Calculated properties

When Nb4ZnSnC2 (P-6m2) is calculated with r2SCAN+D3(BJ)-ATM, the density of states within about 0.4 eV of the Fermi energy is 0.478 states/eV per atom.
We ran LDA on Sr2Pt3GaSi4 (C222) and found that its density of states within about 0.4 eV of the Fermi energy is 0.382 states/eV per atom.